Task: estimate the PET-MAD-S 1.6 (machine-learned potential) result for In6AlGaAs2Sb6 [Cm, monoclinic].
Answer: shear modulus (Hill average) 22.39 GPa, Young's modulus (Hill average) 57.89 GPa, highest zone-centre vibration of the computed cell 306.0 cm⁻¹, energy of mixing from In3GaAsSb3 and In3AlAsSb3 in the R3m structure 0.866 meV/atom, Poisson's ratio (Hill average) 0.293 and Vickers hardness (empirical estimate) 3.381 GPa